Simulation summary

With ωB97M-V/C-PCM//B3LYP-D4, we obtain for the aqueous cleavage of the Si-O bond of Si(CH3)3-OSi(OH)3 (a cluster model of a silylated oxide or low-k film) by water (helped by H3PO4) (3 further explicit waters, etchant at 1 mol/L, direct path with no adduct) (remark: this method missed its lab check) a Gibbs energy of the reactant complex relative to the separated reactants (25 °C) of 39.0 kJ/mol, a Gibbs energy of the transition state relative to the separated reactants (Si-O forms, Si-O breaks and 2 H transfers, 25 °C) of 110.0 kJ/mol and a Gibbs energy of the product complex relative to the separated reactants (25 °C) of 24.8 kJ/mol.
With optB88-vdW//r2SCAN+rVV10, we obtain for the reaction C5H7O2* + H* → Hacac at a full inhibitor layer of acetylacetone (enol) (bound by Hacac + OH* → C5H7O2* + H2O; 3.0 per nm²) on hydroxylated monoclinic ZrO2 (-111) surface with a bridging OH density of 4.5 nm⁻² (1.33 nm² cell) (remark: r2SCAN+rVV10 missed its lab check on layers' densities and losses) a reaction energy (to the separated products) of 2.29 eV.
Calculations on Ru_i in alpha-GeTe (with the pure elements as reservoirs) with r2SCAN+rVV10 with HSE06 band edges (remark: a lower state may be missing; not checked against measurements) yield a formation energy with Fermi level in mid gap of 1.38 eV and a most stable charge with Fermi level in mid gap of 0.00 e.
Calculations on an O atom (in C6H5CoO; bonded to C, and to Rh of the surface) of the adsorbed product of the step CoCp(CO)2 → Co(C5H5)(CO)* + CO* on clean (111) surface of rhodium (coverage 1.01 per nm²) with PBEsol ΔSCF on r2SCAN+rVV10 geometries (remark: its lab check passed, but had no case like this; the product may have lower forms) yield a core-level O 1s binding energy (from the Fermi level, calibrated to one measured line) of 530.86 eV.
With r2SCAN+rVV10, we obtain for initially clean amorphous InGaZnO4 with 0.9 O atoms per nm² each replaced by 2 Br (1.16 nm² cell) (remark: one patch of a glass that a learned potential made) a shift of the vacuum level from the unmodified surface (against the potential deep in the slab) of 0.11 eV.
With DFT-r2SCAN, we obtain for O2 Si1 in P3121, #152 (α-quartz structure, in tension along [2-1-13], other stresses relaxed) (remark: the indices depend on the axes' setting, which may be turned 180° about c from the usual one) a distance between the Si-O neighbours that the load stretches most (at 30% tensile strain) of 1.821 Å, a distance between the Si-O neighbours that the load stretches most (at 31.2% tensile strain) of 1.834 Å and a distance between the Si-O neighbours that the load stretches most (at 31.9% tensile strain) of 1.845 Å.
With HSE06 on r2SCAN geometries, we obtain for a Ga atom (bonded to 4 O; 3.16 Å from the defect) at an O vacancy holding one H (charge +1; as H on metal; the missing O was bonded to 2 In and 1 Ga; nearest metals Ga at 1.8 Å, In at 2.1 Å, In at 2.2 Å, Ga at 3.1 Å and Ga at 3.2 Å) in amorphous In-Ga-Zn-O (In:Ga:Zn = 1:3:2) (remark: such values missed their lab check; a learned potential made the glass) a quadrupole coupling C_Q of ⁷¹Ga of 18.0 MHz.
With RPBE//r2SCAN+rVV10, we obtain for the reaction Hf* + Cl* + Htfac(g) → Hf(tfac)* + HCl(g) (tfac = trifluoroacetylacetonate) at a top Hf atom (originally bonded to 4 O and 3 Cl) on Cl-terminated m-HfO2(-111) (9.2 Cl nm⁻²) (1.31 nm² cell) (remark: not checked against measurements; includes the strain of a crowded layer; may include a rearrangement of the surface) a reaction energy of the ligand's uptake of -1.84 eV.
With r2SCAN+rVV10, we obtain for the etch step (*Si)GeH3 + HF(g) + H2O(g) → *SiH + GeH3F(g) + H2O(g) (HF breaking the last Ge-Si back bond, with H2O as the proton's relay) on hydrogen-terminated silicon (111) with one Si-H bond per top-layer atom (1.15 nm² cell) a length of the new Si-H bond in the product of 1.50 Å.
Calculations on C_Si–Hf_Si in beta-Si3N4 in P63/m, #176 (charge 0, C1 but nearly Cs symmetry, local vibrational mode: the 2nd highest of 2) with RPBE at r2SCAN's lattice (remark: may lie within the host's longitudinal optical band) yield a harmonic wavenumber of 1183 cm-1.
With scalar-relativistic Hartree-Fock, we obtain for a two-atom system of uncharged Se and In in free space (lowest electronic state found, spin-unrestricted) (remark: the basis may hold a barely bound electron too tightly; unlike r2SCAN's) a net number of unpaired spins (0.4 Å apart) of 3.
Calculations on the etch step *MgBr + HBr(g) → *MgBr-Br + H (on 1 O) (HBr splitting its H-Br bond; once the site has reacted with 1 HBr) on pristine MgO(100) (1.41 nm² cell) with r2SCAN+rVV10 (remark: not checked against measurements; other bonds change too; the product isn't quite the equation's) yield a reaction energy (from the separated reactants to the product) of -1.22 eV.
With r2SCAN+rVV10, we obtain for wurtzite GaN with Yb on 8.33% of the cation sites (stress-free, one quasi-random Ga44Yb4N48 cell) (remark: not checked against measurements) a static permittivity perpendicular to c (at fixed strain) of 9.87 and a static permittivity along c (at fixed strain) of 11.23.
Calculations on a V_O filled by one H in amorphous In-Zn-O, In:Zn = 1:3 (mean over sites) with DD-PBE0 (remark: a learned potential made the glass; not checked against measurements; only 10 of 21 sites gave a value; in r2SCAN it would probably ionise first at some sites) yield a lowest single-hop barrier (charge +1, H moves among the metals) of 1.40 eV.
Calculations on an adsorbed rhodium cluster of 2 atoms on clean RuAl(110) (unreacted with the surface) with r2SCAN+rVV10 (remark: this method missed its lab check; the program warned about an electronic state; the slab's magnetism may be an artefact) yield an energy of the heaped or upright form less the flat-lying form of 3.17 eV.
Calculations on CH2C(O)O(a) → CHC(O)O(a) + H(a) on the Ru(10-15) facet with RPBE//rev-vdW-DF2 yield an activation barrier from the adsorbed reactant of 0.99 eV.
Calculations on an O atom (bonded to 1 In, 1 Ga and 2 Zn; 3.43 Å from the defect) at interstitial H (charge -1; as a hydroxyl; nearest metals Zn at 2.4 Å, Zn at 2.4 Å, Zn at 2.6 Å, Zn at 2.7 Å and In at 2.7 Å) in amorphous In-Ga-Zn oxide (In:Ga:Zn = 1:3:6) with LAK on r2SCAN geometries (remark: such values missed their lab check; a learned potential made the glass; it may ionize in a larger cell; metals trap two of the electrons, and in HSE06 such forms are almost never as stable as charge +1) yield a quadrupole coupling C_Q of ¹⁷O of -1.93 MHz.
With r2SCAN-D4//ωB97X-D3(BJ), we obtain for the gas-phase dissociative electron attachment e⁻ + PdCl2(PMe3) → PdCl(PMe3)⁻ + Cl (remark: not checked against measurements) a thermochemical threshold energy at 0 K of 1.21 eV.
Calculations on bis(diethylamino)silane adsorbed on a full inhibitor layer of butanethiol (bound by BuSH → C4H9S* + ½ H2; 5.9 per nm²), less one molecule per cell, on bare Mo(110) (1.54 nm² cell) with optB88-vdW//r2SCAN+rVV10 (remark: not checked against measurements) yield a molecular adsorption energy (negative if bound) of -0.77 eV.
With PBE0-D3(BJ), we obtain for the gas-phase reaction Ru(cod)(CO)3 → Ru(cod)(CO)2 + CO (cod: 1,5-cyclooctadiene) (remark: the same calculation in ωB97M-V missed its lab check) a reaction enthalpy at 298 K of 150.1 kJ/mol and a reaction entropy at 298 K and 1 bar of 157 J/(mol K).
Calculations on Pb_W in tungstenite (WS2) in P63/mmc, #194 with r2SCAN+rVV10 yield a Bader charge of the Pb atom (defect charge -1) of 1.20 e and a Bader charge of the Pb atom (defect charge -2) of 1.19 e.
Calculations on near-interfacial O_i defect in an a-Al2O3/a-InGaZnO4 stack (1.5 Å into the amorphous InGaZnO4 from interface 1, bonded to 1 O at charge +2, bonded to 1 Al + 1 Ga at charge -2) with HISS (remark: one site in one model; includes a wider rearrangement of the stack; not converged with the cell's size; the same calculation in HSE06 missed its lab check) yield an effective correlation energy U (charge +1) of 1.17 eV.
Calculations on bulk ZnO (P63mc) in which bromine occupies 2.78% of the oxygen positions (impurity density 1.2×10²¹ cm⁻³) (periodic array of neutral dopants, at the undoped r2SCAN lattice, no spin-orbit coupling) with DFT-r2SCAN (remark: not checked against measurements) yield a dopant scattering potential for electrons (rms matrix element times cell volume, between states 0.60 Å⁻¹ apart and 1.05 eV from the band edge) of 53 eV Å³.
Calculations on the gas-phase reaction Sn(tBu)(NMe2)3 + H2O → Sn(tBu)(NMe2)2(OH) + HNMe2 with transition-state theory on ωB97M(2)//PBE0-D3(BJ) (remark: not checked against measurements; the reactants first form a complex; the barrier from the reactants' complex may be much higher) yield a log10 of the rate per molecule in s⁻¹ under 100 Pa of the co-reactant (200 °C) of 1.8, a log10 of the rate per molecule in s⁻¹ under 100 Pa of the co-reactant (300 °C) of 1.8 and a log10 of the rate per molecule in s⁻¹ under 100 Pa of the co-reactant (400 °C) of 1.9.
With optB88-vdW//r2SCAN+rVV10, we obtain for the reaction [C2H5O]* + MoOCl4 → Cl* + [C2H5O]MoOCl3 at a full inhibitor layer of ethanol (bound by EtOH + OH* → C2H5O* + H2O; 5.4 per nm²), less one molecule per cell, on amorphous Al2O3 with 7.2 OH per nm² (1.11 nm² cell) (remark: not checked against measurements; one patch of a glass that a learned potential made; the slab has a lower form) a reaction energy (from the separated reactants to the separated products) of 0.55 eV.
With LAK on r2SCAN geometries, we obtain for an In atom (neighbours O at 1.97, 2.04, 2.09 and 2.10 Å; nearest metal In at 3.06 Å; 2.56 Å from the defect) at an O vacancy (charge +1; the missing O was bonded to 4 In; nearest metals In at 2.1 Å, In at 2.2 Å, In at 2.6 Å, In at 2.6 Å and In at 3.7 Å) in amorphous In-Ga-Zn-O (In:Ga:Zn = 3:1:1) (remark: not checked against measurements; a learned potential made the glass; it may ionize in a larger cell; the isotropic part lacks core polarization; this form is never the stable one in HSE06) an isotropic ¹¹⁵In hyperfine coupling of 92.0 MHz, a principal ¹¹⁵In hyperfine value (smallest in size) of 91.0 MHz, a principal ¹¹⁵In hyperfine value (middle in size) of 92.0 MHz and a principal ¹¹⁵In hyperfine value (largest in size) of 94.0 MHz.
Calculations on the [Fe(CH2N5)(H2O)5]⁺ cation in water (octahedral, quintet, ligand bound by 1 ring N; ligand, in any protonation state: 5-aminotetrazolate) with ωB97M-V/SMD//B3LYP-D4 with no outer waters yield a HOMO energy of -8.708 eV, a LUMO energy (may be a diffuse state) of 0.477 eV, a continuum solvation energy of -361.4 kJ/mol and a dipole moment (about the center of mass) of 14.14 D.
Calculations on SiH3N(C(CH3)(NCH3))(CH3) adsorbed on Ru/Si-terminated CsCl-type RuSi(110) with r2SCAN+rVV10//rev-vdW-DF2 (remark: the same calculation in rev-vdW-DF2 missed its lab check; some starts fell apart, so it may be short-lived) yield an adsorption energy (negative if bound) of -2.50 eV and a formation energy (against CH4(g), NH3(g), SiH4(g) and H2(g)) of 2.37 eV.
With transition-state theory on rev-vdW-DF2//r2SCAN+rVV10, we obtain for the reaction O-H* + Ru(tmm)(CO)3 → O-Ru(CO)3(tmm·H)* (Ru(tmm)(CO)3 = tricarbonyl(trimethylenemethane)ruthenium) at a full inhibitor layer of trimethoxy(propyl)silane (bound by Si(nPr)(OMe)3 + H* → SiC5H13O2* + CH4O; 2.0 per nm²) on amorphous WO3 surface bearing 4.1 OH groups per square nanometer, a model of the native oxide on W metal (1.46 nm² cell, gas at 10 Pa) (remark: not checked against measurements; a structure isn't fully relaxed; an upper limit; from a constrained structure, not a true saddle; one patch of a glass that a learned potential made; other bonds change too; the final products' energy is unknown; the true top may be higher; with estimated vibrations) a log10 of the net rate per site in s⁻¹, ignoring competing reactions (150 °C) of -14.8, a log10 of the net rate per site in s⁻¹, ignoring competing reactions (250 °C) of -12.1 and a log10 of the net rate per site in s⁻¹, ignoring competing reactions (350 °C) of -10.2.
Calculations on the reaction Zr* + TMEDA(g) → Zr(TMEDA)* (TMEDA = tetramethylethylenediamine) at a top Zr atom (originally bonded to 6 F) on β-ZrF4(100) surface (1.54 nm² cell) with RPBE//r2SCAN+rVV10 (remark: not checked against measurements) yield a reaction energy of the ligand's uptake of 0.39 eV.
With r2SCAN + a Boltzmann size-effect model, we obtain for Ag1 Li2 Sn1 in F-43m, #216 (averaged over orientations, single crystal with fully diffuse surfaces) (remark: not checked against measurements; its bulk resistivity comes from a calculation that missed its lab check) a thin-film resistivity at 295 K (5 nm thick) of 20.2 μΩ cm, a thin-film resistivity at 295 K (10 nm thick) of 14.8 μΩ cm, a thin-film resistivity at 295 K (20 nm thick) of 11.9 μΩ cm and a thin-film resistivity at 295 K (50 nm thick) of 10.1 μΩ cm.
With r2SCAN+rVV10, we obtain for MoF6 adsorbed on non-crystalline RuO2 skin on Ru(0001) carrying 3.8 OH groups per nm² (native oxide of ruthenium, modelled) (1.57 nm² cell) (remark: a structure isn't fully relaxed; one patch of a glass that a learned potential made; the reference surface relaxed to a lower form) a change in the cell's dipole moment on adsorption (positive if its positive end points outward) of -0.62 e Å, a change in work function on adsorption of 0.71 eV, a zero-point correction to the adsorption energy of 0.02 eV and a harmonic entropy of adsorption (250 °C, 1 bar) of -177 J/(mol K).